[LAK ΔSCF on r2SCAN geometries] amorphous InGaZnO4 (cooled at 270 K/ps), Ga atom (with a share of the trapped electrons; neighbours O at 1.83, 1.86 and 1.89 Å; nearest metal In at 2.63 Å; 3.99 Å from the defect) at interstitial H (charge -1; as a hydroxyl; nearest metals Ga at 2.2 Å, Ga at 2.3 Å, Ga at 2.6 Å, Zn at 2.7 Å and Ga at 2.8 Å) (remark: not checked against measurements; a learned potential made the glass; metals trap two of the electrons, and in HSE06 such forms are almost never as stable as charge +1; includes a lasting rearrangement of the glass; without the cell's charged background, about 0.2 eV higher per unit of positive charge): ΔBE(Ga 2p) relative to the Ga mean in the defect-free film = -0.52 eV